DFT results

cubic silicon (Si) (space group #227), Hf substituting for Si at the Lomer dislocation, Burgers vector 1/2⟨110⟩, line along ⟨110⟩, glide plane (001), core structure: 5/7 ring, one defect per 15.4 Å of line
functional: r2SCAN meta-GGA
remark: the crystal between the cell's cores is strongly sheared
shortest bond length of Hf at the dislocation core in the 0 charge state: 2.57 angstrom
net atomic charge of Hf at the dislocation core from Löwdin population analysis, charge state 0: 0.60 e
distance from the dislocation core center to the most stable site, q = 0: 4.4 angstrom
percentage excess in Voronoi volume, in the pristine core, at its preferred site in charge state 0: 1.9 %